Computed values

formula & symmetry & case & theory & remark & result \\
\hline
ordered W$_{0.5}$Mo$_{0.5}$S$_{1.25}$Se$_{0.75}$ & P3m1 & biaxial ε$_{∥}$ = +2.4%, (0001) plane & GFN1-xTB (tight binding) & doubtful: it relaxed to a cell whose proportions differ from the given one's by over 8% & energy relative to the unstrained cell 12.40 meV/atom; mean in-plane stress, positive in tension 4.402 GPa \\
willemite-II silicon nitride & I$\bar{4}$3d & under uniaxial strain of +2% in the [111] direction, other dimensions fixed & PET-OMAD-S (machine-learned potential) & - & energy relative to the unstrained cell 6.111 meV/atom; uniaxial stress, positive in tension 10.09 GPa \\
A-site-ordered spinel CuGaCr$_{4}$S$_{8}$ & - & +1% axial strain in the [111] direction & MACE-MPA-0 (machine-learned potential) & - & energy relative to the unstrained cell 0.624 meV/atom; uniaxial stress, positive in tension 1.131 GPa \\
Ga$_{3}$AsP$_{2}$O$_{12}$ & C2 & biaxial ε$_{∥}$ = +1.6%, (100) plane & r2SCAN & - & energy relative to the unstrained cell 1.760 meV/atom; mean in-plane stress, positive in tension 1.333 GPa \\
Ga2AlAs3 & P3m1 & +2.4% biaxial strain in the (0001) plane, other dimensions held & PET-MAD-S 1.6 (machine-learned potential) & - & energy relative to the unstrained cell 13.20 meV/atom; mean in-plane stress, positive in tension 3.644 GPa \\
Ba$_{3}$Si$_{6}$N$_{4}$O$_{9}$ & P3 & biaxial ε$_{∥}$ = -1.5%, (0001) plane & PBEsol & - & energy relative to the unstrained cell 4.717 meV/atom; mean in-plane stress, positive in tension -3.367 GPa \\
PtSe2 & - & sheet, +0.75% biaxial strain in its plane & PBEsol & - & energy relative to the unstrained cell 1.042 meV/atom; mean in-plane stress, positive in tension 0.708 N/m \\
ordered ZnS$_{0.6}$Te$_{0.4}$ & R3m & under uniaxial strain of -3% in the [11$\bar{2}$0] direction, other dimensions fixed & PET-MAD-S 1.6 (machine-learned potential) & - & energy relative to the unstrained cell 7.301 meV/atom; uniaxial stress, positive in tension -3.404 GPa \\
BaSrTi2O6 & Amm2 & +1.5% uniaxial strain along [001], other dimensions held & PBE & - & energy relative to the unstrained cell 0.406 meV/atom; uniaxial stress, positive in tension 0.978 GPa \\
Bi$_{2}$RuFeO$_{6}$ & R3 & +3.6% axial strain in the [0001] direction & MACE-MPA-0 (machine-learned potential) & - & energy relative to the unstrained cell 4.256 meV/atom; uniaxial stress, positive in tension 2.884 GPa \\
AgLiTaNbO$_{6}$ & R3 & -2% axial strain in the [0001] direction & PBEsol & doubtful: it includes the strain energy of another functional's geometry & energy relative to the unstrained cell -1.134 meV/atom \\
t-hafnium oxide & - & biaxial ε$_{∥}$ = +0.75%, (001) plane & LDA & - & energy relative to the unstrained cell 2.202 meV/atom; mean in-plane stress, positive in tension 4.787 GPa \\
ordered In$_{0.5}$Ga$_{0.5}$P & Cm & under uniaxial strain of +1.5% in the [100] direction, other dimensions fixed & GFN1-xTB (tight binding) & - & energy relative to the unstrained cell 2.020 meV/atom; uniaxial stress, positive in tension 1.785 GPa \\
ordered In$_{0.2}$Ga$_{0.8}$Sb & R3m & -0.5% axial strain in the [0001] direction & PET-OMat-S (machine-learned potential) & - & energy relative to the unstrained cell 0.194 meV/atom; uniaxial stress, positive in tension -0.394 GPa \\
Sb$_{2}$SeTe$_{2}$ & - & free-standing 2D crystal, biaxially strained in plane by +0.8% & PBEsol & - & energy relative to the unstrained cell 0.888 meV/atom; mean in-plane stress, positive in tension 0.636 N/m \\
FeB2 & Pnma & +2% biaxial strain in the (010) plane & PBEsol & - & energy relative to the unstrained cell 11.79 meV/atom; mean in-plane stress, positive in tension 13.06 GPa \\
W3MoO12 & P4mm & +2% biaxial strain in the (001) plane & PET-OMat-S (machine-learned potential) & - & energy relative to the unstrained cell 16.51 meV/atom; mean in-plane stress, positive in tension 9.371 GPa \\
TiNbVN3 & Imm2 & +3% uniaxial strain along [100] & SevenNet-l3i5 (machine-learned potential) & - & energy relative to the unstrained cell 7.106 meV/atom; uniaxial stress, positive in tension 7.728 GPa \\
NbWAsP$_{3}$ & Cm & +2.4% (001) biaxial strain, out-of-plane dimension fixed & PET-OMAD-S (machine-learned potential) & - & energy relative to the unstrained cell 19.59 meV/atom; mean in-plane stress, positive in tension 7.882 GPa \\
Mo$_{6}$PtAl & Pm$\bar{3}$ & +1% axial strain in the [001] direction & PBEsol & - & energy relative to the unstrained cell 1.981 meV/atom; uniaxial stress, positive in tension 4.362 GPa \\
Ta2NbC3 & P-6m2 & -3% uniaxial strain along [0001] & PBEsol & doubtful: the k-mesh, or the interpolation on it, may be too coarse & energy relative to the unstrained cell 25.42 meV/atom; uniaxial stress, positive in tension -23.11 GPa \\
SnGeC14 & P-4m2 & -0.5% biaxial strain in the (001) plane & PBE & - & energy relative to the unstrained cell 0.821 meV/atom; mean in-plane stress, positive in tension -3.343 GPa \\
ordered Si$_{0.5}$Sn$_{0.5}$ & Cm & sheared by +3% between the [100] and [010] axes & PET-OMAD-S (machine-learned potential) & - & energy relative to the unstrained cell 2.121 meV/atom; shear stress 0.829 GPa \\
FeCoPtNi & Pmmm & biaxial ε$_{∥}$ = +2%, (001) plane & EAM (force field) & - & energy relative to the unstrained cell 2.908 meV/atom; mean in-plane stress, positive in tension 1.760 GPa \\
ordered W$_{0.75}$Mo$_{0.25}$Se$_{1.25}$Te$_{0.75}$ & P3m1 & sheared by +3% between the [11$\bar{2}$0] and [0001] axes & rev-vdW-DF2 & - & energy relative to the unstrained cell 1.108 meV/atom; shear stress 0.515 GPa \\
ordered Ga$_{0.75}$Al$_{0.25}$Sb & P3m1 & sheared by +0.75% between the [1$\bar{1}$00] and [11$\bar{2}$0] axes & PET-OMAD-S (machine-learned potential) & - & energy relative to the unstrained cell 0.097 meV/atom; shear stress 0.168 GPa \\
lithium niobate & P2$_{1}$/c & +2% axial strain in the [010] direction & PET-OMat-S (machine-learned potential) & - & energy relative to the unstrained cell 1.685 meV/atom; uniaxial stress, positive in tension 2.114 GPa \\
lanthanum lutetium oxide & P3m1 & -2.4% (0001) biaxial strain, out-of-plane dimension fixed & SevenNet-0 (machine-learned potential) & - & energy relative to the unstrained cell 18.75 meV/atom; mean in-plane stress, positive in tension -8.945 GPa \\
Ni$_{2}$Cu$_{5}$ & R$\bar{3}$m & biaxial ε$_{∥}$ = -1.2%, (0001) plane & MEAM (force field) & - & energy relative to the unstrained cell 3.482 meV/atom; mean in-plane stress, positive in tension -4.180 GPa \\
ordered CdSe$_{0.5}$Te$_{0.5}$ & R3m & biaxial ε$_{∥}$ = +2%, (0001) plane & PBEsol & - & energy relative to the unstrained cell 5.432 meV/atom; mean in-plane stress, positive in tension 1.496 GPa \\
Zr$_{2}$CoNiIn & Cmmm & biaxial ε$_{∥}$ = -0.75%, (001) plane & PET-OMat-S (machine-learned potential) & - & energy relative to the unstrained cell 0.983 meV/atom; mean in-plane stress, positive in tension -1.266 GPa \\
K$_{2}$Zn$_{6}$O$_{7}$ & P4$_{2}$/mnm & biaxial ε$_{∥}$ = -0.75%, (100) plane & r2SCAN & - & energy relative to the unstrained cell -0.695 meV/atom; mean in-plane stress, positive in tension -1.072 GPa \\